Calculated properties

* orthorhombic Mn5Ge2 (space group Ibam, #72): r2SCAN germanium electric field gradient (V_zz) -1.83 ×10²¹ V/m², EFG asymmetry (Ge) 0.52, Ge NQCC (absolute value) 8.67 MHz, highest pure quadrupole resonance frequency of germanium 1.41 MHz
* orthorhombic BaMnS2 (space group Cmcm, #63): r²SCAN+rVV10 K_0 52 GPa
* Sr2YTaO6 (space group P21/c): r²SCAN shifted to the HSE06 gap lowest photon energy with direct absorption coefficient α_dir ≥ 1 μm⁻¹ 5.70 eV, calculated absorption onset relative to the band gap 0.20 eV, lowest photon energy with direct absorption coefficient α_dir ≥ 10 μm⁻¹ 5.90 eV, direct optical absorption coefficient α at λ = 589 nm 0.00 per μm, photovoltaic efficiency limit of a 0.5 μm film from direct optical transitions 0.0 %
* Ca12Cu6In (space group Im-3): r2SCAN Ca 3d PDOS at E_F (states/eV/Ca atom) 0.61, Cu 3d PDOS at E_F (states/eV/Cu atom) 0.051, In 5s PDOS at E_F (states/eV/In atom) 0.006, In 5p PDOS at E_F (states/eV/In atom) 1.17